Calculated properties

| Compound | Symmetry | Functional | Remark | Total magnetic moment per atom [μB per atom] |
|---|---|---|---|---|
| Au1 P3 Si2 | #9 | r²SCAN | - | 0.00 |
| B2 Os3 Si1 Ta3 | #189 | r²SCAN | - | 0.00 |
| Rb2Y2SnS6 | P-31m | r²SCAN | - | 0.00 |
| Ag1 Al3 La2 | #191 | r²SCAN | - | 0.07 |
| CsMn2CuAs2 | P4/nmm | r2SCAN+rVV10 | - | 0.00 |
| Pt1 S1 Si1 | #14 | r2SCANh | - | 0.00 |
| BaAu2H8 | I4/mmm | r²SCAN | - | 0.00 |
| KLiMn2O4 | C2/m | r2SCAN+U+rVV10 | - | 0.00 |
| Cl1 Cr1 F2 | #136 | r2SCAN+U | - | 0.00 |
| As1 Fe2 O5 | #109 | r²SCAN | - | 0.00 |
| Cr1 Nb1 O6 V1 | #33 | r2SCAN+U | the magnetic order is undecided | 0.00 |
| Rh5 Y1 | #216 | PBE | - | 0.00 |
| Cs3 F6 Ga1 | #12 | r2SCAN+rVV10 | - | 0.00 |
| Cu1 In1 Pt1 Zr1 | #216 | r²SCAN | - | 0.00 |
| BaSO4 | F-43m | PBE | - | 0.00 |
| N1 Pa1 Se1 | #166 | r2SCAN+rVV10 | - | 0.00 |
| B13 Be2 Mg5 | #166 | PBE | - | 0.00 |
| Mg2Rh2IrBi | P-3m1 | r²SCAN | - | 0.00 |
| zinc blende MgSe | - | HSE06+D3 | - | 0.00 |
| As5 Bi1 Ge2 Si2 | #164 | r2SCAN+rVV10 | - | 0.00 |
| KY3F10 | Fm-3m | r²SCAN | - | 0.00 |
| EuAu2 | Imma | r²SCAN | - | 2.35 |
| Ba5 Ni1 Zn2 | #69 | r²SCAN | - | 0.05 |
| CsF4 | I-42d | r²SCAN | - | 0.00 |